According to transition-state theory on rev-vdW-DF2//r2SCAN+rVV10, the reaction Ru(tmm)(CO)3 → C7H5O3Ru* + H* (by C-H scission; Ru(tmm)(CO)3 = tricarbonyl(trimethylenemethane)ruthenium) at a full inhibitor layer of 1-hexyne (bound by BuCCH → C6H9* + ½ H2; 6.3 per nm²) on clean Ru(0001) (1.57 nm² cell, gas at 10 Pa) (remark: not checked against measurements; a structure isn't fully relaxed; from a constrained structure, not a true saddle; with estimated vibrations) has a log k (base 10, k in s⁻¹) for the surface reaction from the adsorbed state at 250 °C of -65.6.

At the transition-state theory on optB88-vdW//r2SCAN+rVV10 level, the reaction Ru(tmm)(CO)3 → Ru(tmm)(CO)2* + CO* (Ru(tmm)(CO)3 = tricarbonyl(trimethylenemethane)ruthenium) on bare Mo(110) (1.12 nm² cell, gas at 10 Pa) (remark: r2SCAN+rVV10 missed its lab check on sticking probabilities; a lower path may exist; the adsorbed molecule has a nearly broken bond) shows a log k (base 10, k in s⁻¹) for the surface reaction from the adsorbed state at 250 °C of 9.9.

At the transition-state theory on rev-vdW-DF2//r2SCAN+rVV10 level, the reaction [CH3O3S]* + Ru(tmm)(CO)3 → [CH3O3S]Ru(tmm)(CO)2* + CO (Ru(tmm)(CO)3 = tricarbonyl(trimethylenemethane)ruthenium) at a full inhibitor layer of methanesulfonic acid (bound by MeSO3H + OH* → CH3SO3* + H2O; 0.7 per nm²) on methylated amorphous SiO2 with 2.8 Si-CH3/nm² and 1.4 OH/nm² (model of SiOCH) (1.45 nm² cell, gas at 10 Pa) (remark: not checked against measurements; an unconfirmed saddle; one patch of a glass that a learned potential made; the slab may have a lower form; with estimated vibrations) shows a log k (base 10, k in s⁻¹) for the surface reaction from the adsorbed state at 250 °C of -5.1.

According to transition-state theory on rev-vdW-DF2//r2SCAN+rVV10, the reaction Ru(EtCp)(dmpd) → Ru(EtCp)* + dmpd* (Ru(EtCp)(dmpd) = (2,4-dimethylpentadienyl)(ethylcyclopentadienyl)ruthenium) on clean Cu(111) (0.88 nm² cell, gas at 10 Pa) (remark: this method missed its lab check on sticking probabilities; a higher saddle may lie on the way; a structure isn't fully relaxed; crowded by its periodic images; the saddle covers only part of the step; with estimated vibrations) has a log k (base 10, k in s⁻¹) for the surface reaction from the adsorbed state at 250 °C of -1.3.

At the transition-state theory on ωB97M-V//r2SCAN+rVV10 level, the reaction Zr(NMe2)4 → Zr(NMe2)3* + NMe2* (Zr(NMe2)4 = tetrakis(dimethylamido)zirconium) at a full inhibitor layer of (dimethylamino)trimethylsilane (bound by SiMe3(NMe2) + H* → SiC3H9* + C2H7N; 3.0 per nm²), less one molecule per cell, on hydroxylated ZrO2(-111) in the monoclinic phase, with 4.5 bridging OH/nm² (1.33 nm² cell, gas at 10 Pa) (remark: not checked against measurements; from a constrained structure, not a true saddle; other bonds change too; with estimated vibrations) shows a log k (base 10, k in s⁻¹) for the surface reaction from the adsorbed state at 250 °C of 0.9.

At the transition-state theory on optB88-vdW//r2SCAN+rVV10 level, the reaction N-H* + Ru(tmm)(CO)3 → N-Ru(CO)3(tmm·H)* (Ru(tmm)(CO)3 = tricarbonyl(trimethylenemethane)ruthenium) at a full inhibitor layer of acetic acid (bound by AcOH + NH2* → C2H3O2* + NH3; 4.3 per nm²), less one molecule per cell, on amorphous Si3N4 with 4.3 NH2 and 4.3 NH per 100 Å² of surface (1.16 nm² cell, gas at 10 Pa) (remark: not checked against measurements; from a constrained structure, not a true saddle; its edge-sharing tetrahedra may be unusually reactive; one patch of a glass that a learned potential made; the slab has a lower form; the true top may be higher; with estimated vibrations) shows a log k (base 10, k in s⁻¹) for the surface reaction from the adsorbed state at 250 °C of -0.1.

At the transition-state theory on HSE06-D3(BJ)//r2SCAN+rVV10 level, the reaction O-H* + MoCl5 → O-MoCl4* + HCl at a full inhibitor layer of hexanethiol (bound by HexSH + OH* → C6H13S* + H2O; 4.5 per nm²) on amorphous Al2O3 with 7.2×10¹⁴ OH/cm² (1.11 nm² cell, gas at 10 Pa) (remark: not checked against measurements; from a constrained structure, not a true saddle; its electronic state is in doubt; one patch of a glass that a learned potential made; the slab has a lower form; with estimated vibrations) shows a log k (base 10, k in s⁻¹) for the surface reaction from the adsorbed state at 400 °C of -5.4.

At the transition-state theory on rev-vdW-DF2//r2SCAN+rVV10 level, the reaction [C5H13O2Si]* + Ru(tmm)(CO)3 → [C5H13O2Si]Ru(tmm)(CO)2* + CO (Ru(tmm)(CO)3 = tricarbonyl(trimethylenemethane)ruthenium) at a full inhibitor layer of trimethoxy(propyl)silane (bound by Si(nPr)(OMe)3 + H* → SiC5H13O2* + CH4O; 2.5 per nm²), less one molecule per cell, on amorphous HfO2 with 6.7 OH per nm² (1.19 nm² cell, gas at 10 Pa) (remark: not checked against measurements; an unconfirmed saddle; one patch of a glass that a learned potential made; with estimated vibrations) shows a log k (base 10, k in s⁻¹) for the surface reaction from the adsorbed state at 250 °C of -5.7.

At the transition-state theory on HSE06-D3(BJ)//r2SCAN+rVV10 level, the reaction MoCl5 → MoCl4* + Cl* at a full inhibitor layer of (dimethylamino)trimethylsilane (bound by SiMe3(NMe2) + H* → SiC3H9* + C2H7N; 3.4 per nm²) on amorphous TiO2 with 4.1×10¹⁴ OH/cm² (1.46 nm² cell, gas at 10 Pa) (remark: not checked against measurements; from a constrained structure, not a true saddle; one patch of a glass that a learned potential made; the top may be a constrained point on the way into the layer; with estimated vibrations) shows a log k (base 10, k in s⁻¹) for the surface reaction from the adsorbed state at 400 °C of 7.5.

According to transition-state theory on optB88-vdW//r2SCAN+rVV10, the reaction Ru(acac)2(CO)2 → Ru(acac)(CO)2* + acac* (Ru(acac)2(CO)2 = bis(acetylacetonato)dicarbonylruthenium) on clean W(110) (1.48 nm² cell, gas at 10 Pa) (remark: r2SCAN+rVV10 missed its lab check on sticking probabilities; crowded by its periodic images; the adsorbed molecule has a nearly broken bond; the saddle covers only part of the step) has a log k (base 10, k in s⁻¹) for the surface reaction from the adsorbed state at 250 °C of 12.7 and a log10(forward TOF / s⁻¹) at 250 °C, without the back reaction of 4.1.

According to transition-state theory on optB88-vdW//r2SCAN+rVV10, the reaction Ru(tmm)(CO)3 → Ru(tmm)(CO)2* + CO (Ru(tmm)(CO)3 = tricarbonyl(trimethylenemethane)ruthenium) at a full inhibitor layer of butylphosphonic acid (bound by BuPO3H2 + OH* → PC4H10O3* + H2O; 1.4 per nm²) on W native oxide, modeled as a-WO3 with 4.1 OH/nm² (1.46 nm² cell, gas at 10 Pa) (remark: not checked against measurements; an unconfirmed saddle; one patch of a glass that a learned potential made; with estimated vibrations) has a log k (base 10, k in s⁻¹) for the surface reaction from the adsorbed state at 250 °C of -2.7.

At the transition-state theory on rev-vdW-DF2//r2SCAN+rVV10 level, the reaction TiCl4 → TiCl3* + Cl* at a full inhibitor layer of acetylacetone (enol) (bound by Hacac → C5H7O2* + ½ H2; 3.4 per nm²) on clean (100)-oriented TiN surface (1.78 nm² cell, gas at 10 Pa) (remark: not checked against measurements; the adsorbed precursor is ionized, so this holds only at about one per cell; with estimated vibrations) shows a log k (base 10, k in s⁻¹) for the surface reaction from the adsorbed state at 250 °C of -4.2.

At the transition-state theory on rev-vdW-DF2//r2SCAN+rVV10 level, the reaction O-H* + MoOF4 → O-MoF4(OH)* on Cu2O(100) with 5.6 bridging OH per nm² (a model of copper's native oxide) (1.43 nm² cell, gas at 10 Pa) (remark: this method missed its lab check on sticking probabilities; an electron probably moves on adsorption; with estimated vibrations) shows a log k (base 10, k in s⁻¹) for the surface reaction from the adsorbed state at 250 °C of 2.3.